a-Se₀.₉₁Si₀.₀₉; r2SCAN+rVV10 (remark: a learned potential made the glass); harmonic c_V at 100 K 0.230 J/g·K; harmonic c_V at 150 K 0.271 J/g·K; harmonic c_V at 200 K 0.293 J/g·K; harmonic c_V at 250 K 0.306 J/g·K; harmonic c_V at 300 K 0.314 J/g·K; harmonic c_V at 400 K 0.323 J/g·K
a-Si₀.₈₆P₀.₁₄O₂.₀₇; r2SCAN+rVV10 (remark: a learned potential made the glass; the cells have voids); harmonic c_V at 500 K 0.966 J/g·K; harmonic c_V at 600 K 1.03 J/g·K
amorphous Co88B12; DFT (r2SCAN) (remark: a learned potential made the glass); harmonic c_V at 100 K 0.230 J/g·K; harmonic c_V at 150 K 0.317 J/g·K; harmonic c_V at 200 K 0.367 J/g·K; harmonic c_V at 250 K 0.396 J/g·K; harmonic c_V at 300 K 0.415 J/g·K; harmonic c_V at 400 K 0.436 J/g·K
amorphous silicon boron oxynitride (B/(Si+B) = 0.16, N/(N+O) = 0.52); r2SCAN+rVV10 (remark: a learned potential made the glass); harmonic c_V at 500 K 0.996 J/g·K; harmonic c_V at 600 K 1.07 J/g·K